monoclinic Ga₄BAs₃Sb₂ (space group Cm)
functional: HSEsol+SOC
calculated lowest direct bandgap: 1.148 eV
directionally averaged hole effective mass (harmonic mean): 0.133 m0

orthorhombic ordered Sn₀.₅Si₀.₅O₂ (space group Cmmm)
functional: DFT-HSE06
calculated lowest direct bandgap: 4.105 eV

hexagonal BeO (beryllium oxide) (space group P6₃/m), under an applied pressure of 6 GPa
functional: DFT-HSE06
calculated lowest direct bandgap: 8.526 eV
experiment: BeO (wurtzite, P63mc) at ambient pressure: band gap 10.59 eV

monoclinic Rb₂HfBr₄I₂ (space group C2/m), in the unit cell of Rb₂TiBr₄I₂
functional: DFT-HSE06
calculated lowest direct bandgap: 3.878 eV

YInO3 (space group Pnma), +0.8% biaxial strain in the (010) plane
functional: DFT-HSE06
calculated lowest direct bandgap: 4.235 eV

rutile germania, sheared by +6.75% between the [001] and [110] axes
functional: DFT (LDA)
calculated lowest direct bandgap: 1.742 eV
experiment: unstrained GeO2 (rutile, P42/mnm): band gap 4.68 eV

trigonal IrTeI (space group P3m1)
functional: r2SCAN0
calculated lowest direct bandgap: 2.614 eV

tetragonal GeBr₄ (germanium tetrabromide) (space group I-42m), in the unit cell of SiBr₄
functional: M06-SX
calculated lowest direct bandgap: 4.950 eV

rhombohedral LuOH (space group R-3m)
functional: MS0
calculated lowest direct bandgap: 4.124 eV

rhombohedral BaCa₂SeO₆ (space group R-3), ε_biax = -1% in the (0001) plane
functional: DFT-HSE06
calculated lowest direct bandgap: 5.046 eV
elastic strain energy: 2.208 meV per atom
average of the two in-plane principal stresses (tension taken as positive): -2.543 GPa

monoclinic LaInO₃ (lanthanum indate) (space group P2₁/m)
functional: DFT-HSE06
calculated lowest direct bandgap: 4.201 eV

orthorhombic Ga₅AlP₄Sb₂ (space group Pmm2)
functional: SCAN0
calculated lowest direct bandgap: 1.790 eV